First-principles data

Formula & Method & Remark & Result & measured \\
\hline
GaN/AlN heterojunction, coherently strained to (0001)-oriented Al0.1875Ga0.8125N & HSE06 + spin-orbit coupling & this method failed a lab check: barrier for holes & barrier height for holes going from GaN to AlN 0.567 eV & the interface of AlN with GaN: valence band offset 0.7 eV (in size, (0001) face) \\
InAs/Zn0.5Cd0.5Se0.5625Te0.4375 heterojunction, coherently strained to (110)-oriented GaSb & HSE06 + spin-orbit coupling & - & barrier height for holes going from InAs to Zn0.5Cd0.5Se0.5625Te0.4375 0.469 eV; theoretical energy gap of InAs 0.253 eV; theoretical energy gap of Zn0.5Cd0.5Se0.5625Te0.4375 1.42 eV & - \\
β-(InxGa1−x)2O3 (x = 0.125)/β-(AlxGa1−x)2O3 (x = 0.125) heterojunction, coherently strained to (001)-oriented β-In0.25Ga1.75O3 & a dielectric-dependent hybrid + spin-orbit coupling & this method failed a lab check: barrier for holes & barrier height for holes going from β-In0.25Ga1.75O3 to β-Al0.25Ga1.75O3 -0.0648 eV & - \\
β-(AlxGa1−x)2O3 (x = 0.75)/β-(AlxGa1−x)2O3 (x = 0.375) heterojunction, coherently strained to (001)-oriented β-Al1.5Ga0.5O3 & a dielectric-dependent hybrid + spin-orbit coupling & this method failed a lab check: barrier for holes & barrier height for holes going from β-Al1.5Ga0.5O3 to β-Al0.75Ga1.25O3 -0.189 eV & - \\
KxAg1−xNbO3 (x = 0.5)/BaxPb1−xHfO3 (x = 0.5) heterojunction, coherently strained to (001)-oriented PrScO3 & a dielectric-dependent hybrid + spin-orbit coupling & - & barrier height for holes going from K0.5Ag0.5NbO3 to Ba0.5Pb0.5HfO3 -0.221 eV; theoretical energy gap of K0.5Ag0.5NbO3 2.70 eV; theoretical energy gap of Ba0.5Pb0.5HfO3 3.96 eV & - \\
ZnO/Mg0.375Cd0.1875Zn0.4375O heterojunction, coherently strained to (10−10)-oriented ZnO & HSE06 + spin-orbit coupling & this method failed a lab check: barrier for holes & barrier height for holes going from ZnO to Mg0.375Cd0.1875Zn0.4375O 0.193 eV & - \\
β-Al0.25In0.5Ga1.25O3/β-(AlxGa1−x)2O3 (x = 0.125) heterojunction, coherently strained to (010)-oriented β-Al0.75In0.5Ga0.75O3 & a dielectric-dependent hybrid + spin-orbit coupling & this method failed a lab check: barrier for holes & barrier height for holes going from β-Al0.25In0.5Ga1.25O3 to β-Al0.25Ga1.75O3 0.0652 eV & - \\
InAs0.375P0.625/Zn0.3125Cd0.6875Se on InP(110) & HSE06 + spin-orbit coupling & - & barrier height for holes going from InAs0.375P0.625 to Zn0.3125Cd0.6875Se 0.607 eV; theoretical energy gap of InAs0.375P0.625 0.977 eV; theoretical energy gap of Zn0.3125Cd0.6875Se 1.56 eV & - \\
KTaO3/AgTaO3 on SrTi0.75Ge0.25O3(001) & a dielectric-dependent hybrid + spin-orbit coupling & - & barrier height for holes going from KTaO3 to AgTaO3 -0.845 eV; theoretical energy gap of KTaO3 3.87 eV; theoretical energy gap of AgTaO3 3.24 eV & - \\
Zn0.625Cd0.375S0.5625Se0.4375/AlAs1−xPx (x = 0.3125) heterojunction, coherently strained to (110)-oriented Ge & HSE06 + spin-orbit coupling & - & barrier height for holes going from Zn0.625Cd0.375S0.5625Se0.4375 to AlAs0.6875P0.3125 -0.662 eV; theoretical energy gap of Zn0.625Cd0.375S0.5625Se0.4375 2.27 eV; theoretical energy gap of AlAs0.6875P0.3125 1.98 eV & - \\
β-Al0.5In0.5GaO3/β-Ga2O3 on β-Ga2O3(010) & a dielectric-dependent hybrid + spin-orbit coupling & this method failed a lab check: barrier for holes & barrier height for holes going from β-Al0.5In0.5GaO3 to β-Ga2O3 0.241 eV & - \\
BaSnxTi1−xO3 (x = 0.75)/KNbO3 heterojunction, coherently strained to (001)-oriented KNbO3 & a dielectric-dependent hybrid + spin-orbit coupling & - & barrier height for holes going from BaSn0.75Ti0.25O3 to KNbO3 -0.495 eV; theoretical energy gap of BaSn0.75Ti0.25O3 4.71 eV; theoretical energy gap of KNbO3 2.89 eV & - \\
In0.25Al0.3125Ga0.4375N/AlxGa1−xN (x = 0.125) heterojunction, coherently strained to (0001)-oriented Cd0.0625Zn0.9375O & HSE06 + spin-orbit coupling & this method failed a lab check: barrier for holes & barrier height for holes going from In0.25Al0.3125Ga0.4375N to Al0.125Ga0.875N -0.0494 eV & - \\
GaAs0.9375Sb0.0625/Ge on GaAs0.875Sb0.125(110) & HSE06 + spin-orbit coupling & - & barrier height for holes going from GaAs0.9375Sb0.0625 to Ge -0.511 eV; theoretical energy gap of GaAs0.9375Sb0.0625 1.02 eV; theoretical energy gap of Ge 0.526 eV & - \\
AgNbO3/KNbxSb1−xO3 (x = 0.25) heterojunction, coherently strained to (001)-oriented BiAl0.75Lu0.25O3 & a dielectric-dependent hybrid + spin-orbit coupling & - & barrier height for holes going from AgNbO3 to KNb0.25Sb0.75O3 1.54 eV; theoretical energy gap of AgNbO3 2.08 eV; theoretical energy gap of KNb0.25Sb0.75O3 3.83 eV & - \\
Ge/InxGa1−xP (x = 0.5) heterojunction, coherently strained to (110)-oriented GaAs & HSE06 + spin-orbit coupling & - & barrier height for holes going from Ge to In0.5Ga0.5P 1.00 eV; theoretical energy gap of Ge 0.711 eV; theoretical energy gap of In0.5Ga0.5P 1.95 eV & - \\
InAs/CdSe on InAs(110) & HSE06 + spin-orbit coupling & - & barrier height for holes going from InAs to CdSe 0.800 eV; theoretical energy gap of InAs 0.300 eV; theoretical energy gap of CdSe 1.38 eV & - \\
β-Al0.5In0.5GaO3/β-AlIn0.5Ga0.5O3 on β-Ga2O3(001) & a dielectric-dependent hybrid + spin-orbit coupling & this method failed a lab check: barrier for holes & barrier height for holes going from β-Al0.5In0.5GaO3 to β-AlIn0.5Ga0.5O3 0.156 eV & - \\
NaSbO3/PbSnxTi1−xO3 (x = 0.25) heterojunction, coherently strained to (001)-oriented SrTiO3 & a dielectric-dependent hybrid + spin-orbit coupling & - & barrier height for holes going from NaSbO3 to PbSn0.25Ti0.75O3 -1.88 eV; theoretical energy gap of NaSbO3 3.31 eV; theoretical energy gap of PbSn0.25Ti0.75O3 2.54 eV & - \\
β-Al1.25Ga0.75O3/β-Al0.25Ga1.75O3 on β-AlGaO3(010) & a dielectric-dependent hybrid + spin-orbit coupling & this method failed a lab check: barrier for holes & barrier height for holes going from β-Al1.25Ga0.75O3 to β-Al0.25Ga1.75O3 -0.105 eV & - \\
KxNa1−xTaO3 (x = 0.5)/BaxSr1−xTiO3 (x = 0.5) heterojunction, coherently strained to (001)-oriented K0.5Na0.5TaO3 & a dielectric-dependent hybrid + spin-orbit coupling & - & barrier height for holes going from K0.5Na0.5TaO3 to Ba0.5Sr0.5TiO3 -0.464 eV; theoretical energy gap of K0.5Na0.5TaO3 3.95 eV; theoretical energy gap of Ba0.5Sr0.5TiO3 3.29 eV & - \\
BaSnO3/LaScxY1−xO3 (x = 0.25) heterojunction, coherently strained to (001)-oriented BaSnO3 & a dielectric-dependent hybrid + spin-orbit coupling & - & barrier height for holes going from BaSnO3 to LaSc0.25Y0.75O3 -0.444 eV; theoretical energy gap of BaSnO3 3.03 eV; theoretical energy gap of LaSc0.25Y0.75O3 6.69 eV & - \\
In0.3125Ga0.6875As0.3125Sb0.6875/In0.1875Al0.0625Ga0.75As0.125Sb0.875 on InAs(001) & HSE06 + spin-orbit coupling & - & barrier height for holes going from In0.3125Ga0.6875As0.3125Sb0.6875 to In0.1875Al0.0625Ga0.75As0.125Sb0.875 -0.0814 eV; theoretical energy gap of In0.1875Al0.0625Ga0.75As0.125Sb0.875 0.477 eV & - \\
CdSe/AlAs1−xSbx (x = 0.6875) heterojunction, coherently strained to (110)-oriented InAs & HSE06 + spin-orbit coupling & - & barrier height for holes going from CdSe to AlAs0.3125Sb0.6875 -1.08 eV; theoretical energy gap of CdSe 1.38 eV; theoretical energy gap of AlAs0.3125Sb0.6875 1.48 eV & - \\